## Hf₂SSe₃ (P3m1), tantalum substituting for hafnium (TaHf) (next to 3 S and 3 Se), 1 of 8 replaced
SCAN results
remark: doubtful
net spin moment of the cell: 1 μB
largest spin moment on one atom: 0.501 μB

## boron nitride (F4̄3m), iron substituting for boron (FeB), 1 of 27 replaced
DFT (PBEsol) results
net spin moment of the cell: 1 μB
largest spin moment on one atom: 0.638 μB

## HFeO₂ (P1), neutral native oxygen interstitial (Oᵢ), 32-atom supercell
rVV10 results
net spin moment of the cell: 0.000 μB
largest spin moment on one atom: 3.532 μB

## CaMg₂S₃ (P3̄m1), neutral calcium vacancy (VCa), 24-atom supercell
PBEsol+U results
remark: doubtful: the moment doesn't fit the electron count, so bands are partly filled on this k-mesh
net spin moment of the cell: 1.49 μB
largest spin moment on one atom: 0.112 μB

## NaSr₃TaO₆ (R3̄c), neutral tantalum-on-sodium antisite (TaNa), 44-atom supercell
r2SCAN meta-GGA results
net spin moment of the cell: 2 μB

## Zn₆AgTi₇O₂₁ (R3), two widely spaced dopants
r2SCAN+D3(BJ) results
net spin moment of the cell: 2 μB
largest spin moment on one atom: 0.726 μB
interaction energy of the pair (negative for attraction): -0.270 eV

## CrAl (Fd3̄m), iron substituting for chromium (FeCr), 1 of 16 replaced
mBEEF results
remark: doubtful: the k-mesh, or the interpolation on it, may be too coarse
net spin moment of the cell: 0.149 μB

## W₃MoS₂Se₄Te₂ (P3m1), bromine substituting for selenium (BrSe) (site 3 of 4), 1 of 12 replaced
EV93 results
remark: doubtful
net spin moment of the cell: 0.140 μB
largest spin moment on one atom: 0.028 μB

## triclinic bismuth niobate, gadolinium substituting for bismuth (GdBi) (6-fold site), 1 of 4 replaced
TM results
net spin moment of the cell: 7 μB
largest spin moment on one atom: 6.749 μB

## ScGa3Al2N6 (R3), C substituting for N (site 2 of 4), 1 in 24
DFT (PBEsol) results
net spin moment of the cell: 0.999 μB
largest spin moment on one atom: 0.288 μB

## Ba₂LaTaO₆ (R3̄), chromium substituting for tantalum (CrTa), 1 of 4 replaced
SOGGA results
net spin moment of the cell: 0.999 μB
largest spin moment on one atom: 1.007 μB

## CsTlBr₂ (R3̄m), neutral cesium vacancy (VCs), 28-atom supercell
HSE06 hybrid DFT results
net spin moment of the cell: 1 μB
largest spin moment on one atom: 0.065 μB

## MgSc₆SnN₈ (P4̄2m), carbon substituting for nitrogen (CN) (next to 1 Mg and 3 Sc), 1 of 16 replaced
r2SCAN+D3(BJ)-ATM results
net spin moment of the cell: 1 μB
largest spin moment on one atom: 0.555 μB

## half-Heusler TiPtGe, molybdenum substituting for germanium (MoGe), 12.5% Mo-doped
DFT-LDA results
net spin moment of the cell: 2 μB
largest spin moment on one atom: 0.776 μB

## Cd₂Zn₃O₅ (Imm2), silver substituting for cadmium (AgCd), 1 of 6 replaced
PBEsol+D3 results
net spin moment of the cell: 1 μB
largest spin moment on one atom: 0.293 μB

## stannite copper cadmium germanium selenide, ruthenium substituting for copper (RuCu), 10% Ru-doped
DFT (PBEsol) results
remark: doubtful: the moment doesn't fit the electron count, so bands are partly filled on this k-mesh
net spin moment of the cell: 2.63 μB
largest spin moment on one atom: 1.280 μB

## monoclinic magnesium tungstate, iridium substituting for tungsten (IrW), 1 of 8 replaced
SOGGA11 results
net spin moment of the cell: 3 μB

## Ga2Al5P7 (Imm2), Ni substituting for Ga, 1 in 4
PBEsol+SOC results
remark: doubtful: the moment doesn't fit the electron count, so bands are partly filled on this k-mesh
net spin moment of the cell: 1.125 μB
largest spin moment on one atom: 0.480 μB
largest orbital moment on one atom, in size: 0.031 μB

## 6H-SiC (P63mc), Ir substituting for Si (site 2 of 3), 1 in 24
mBEEF results
remark: doubtful
net spin moment of the cell: 0.500 μB
largest spin moment on one atom: 0.213 μB

## Mg3CdSe4 (P-43m), Sb substituting for Se, 1 in 16
DFT-LDA results
net spin moment of the cell: 1 μB
largest spin moment on one atom: 0.598 μB

## MnGa₂S₂Se₂ (P1), mercury substituting for gallium (HgGa) (site 2 of 2), 1 of 10 replaced
r2SCAN+rVV10 results
net spin moment of the cell: 24 μB
largest spin moment on one atom: 4.361 μB

## Ga₂AlB₂As₅ (R3m), neutral arsenic vacancy (VAs) (next to 4 B), 30-atom supercell
DFT-LDA results
remark: doubtful
net spin moment of the cell: 0.000 μB
largest spin moment on one atom: 0.000 μB

## SbTeBr (C2/m), Bi substituting for Te, 1 in 12
EV93 results
remark: doubtful: the moment doesn't fit the electron count, so bands are partly filled on this k-mesh
net spin moment of the cell: 0.662 μB
largest spin moment on one atom: 0.101 μB

## chalcopyrite copper aluminum disulfide, hafnium substituting for aluminum (HfAl), 1 of 10 replaced
DFT-LDA results
net spin moment of the cell: 0.926 μB
largest spin moment on one atom: 0.421 μB

## Cu2CdSnTe4 (I-42m), Mn substituting for Cd, 1 in 4
DFT (PBEsol) results
remark: doubtful: the moment doesn't fit the electron count, so bands are partly filled on this k-mesh
net spin moment of the cell: 4.777 μB
largest spin moment on one atom: 4.143 μB

## LiScPb₂O₆ (R3), indium substituting for lead (InPb) (site 1 of 2), 12.5% In-doped
r2SCAN meta-GGA results
net spin moment of the cell: 1 μB
largest spin moment on one atom: 0.141 μB

## LiNi₂IO₆ (R3), neutral iodine vacancy (VI), 40-atom supercell
PBEsol+SOC results
remark: doubtful: the run may have ended in a false, metastable or unconverged electronic or spin state
net spin moment of the cell: 2.986 μB

## V₂NbMoTe₈ (Pmm2), tin substituting for vanadium (Sn_{V}) (site 1 of 2), 1 of 4 replaced
HSE06 hybrid DFT results
remark: doubtful
net spin moment of the cell: 6.316 μB

## ilmenite cadmium metastannate, neutral cadmium vacancy (VCd), 40-atom supercell
r2SCAN+D3(BJ) results
net spin moment of the cell: 2 μB
largest spin moment on one atom: 0.187 μB

## NbFe2 (Fd-3m), Zn substituting for Fe, 1 in 16
HSEsol results
remark: doubtful
net spin moment of the cell: 33.46 μB

## ullmannite-type IrSbSe (P213), Fe substituting for Ir, 1 in 8
TASK results
net spin moment of the cell: 0.996 μB
largest spin moment on one atom: 1.901 μB

## lithium manganese(III) oxide (Fddd), silver substituting for lithium (AgLi), 1 of 8 replaced
DFT (PBEsol) results
net spin moment of the cell: 0.000 μB
largest spin moment on one atom: 3.217 μB